{"compound": "BaPbSnTeSe2", "space_group": "P3m1", "method": "r2SCAN+rVV10", "E_b (hydrogenic acceptor) [meV]": 0.6, "acceptor Bohr radius [Å]": 127.4, "ionisation energy of a hydrogen-like donor [meV]": 0.4, "hydrogenic donor radius [Å]": 173.0, "static dielectric constant for point-charge screening": 105.6}